Calculated properties

| Formula | Space group | Theory | Result | measured |
|---|---|---|---|---|
| chalcopyrite MgGeP2 | - | r2SCAN | calculated density 2.99 g/cc; E_hull (compound itself excluded from the hull) 4 meV atom⁻¹; cohesive energy of the solid 3.49 eV/atom | MgGeP2 (sphalerite, F-43m): density = 2.92 g/cm³ (298 K, X-ray) |
| orthorhombic Ta2Zr3Nd | Cmcm | r2SCAN | calculated density 9.32 g/cc; E_hull (compound itself excluded from the hull) 74 meV atom⁻¹; Fermi-level density of states 1.05 per eV per atom | - |
| monoclinic RhV6Hf | Pm | r2SCAN | calculated density 8.36 g/cc; E_hull (compound itself excluded from the hull) 104 meV atom⁻¹; cohesive energy of the solid 5.12 eV/atom; Fermi-level density of states 0.86 per eV per atom | - |
| Lu2NiO4 | P21/c | r2SCAN+U | calculated density 9.55 g/cc; E_hull (compound itself excluded from the hull) 117 meV atom⁻¹ | - |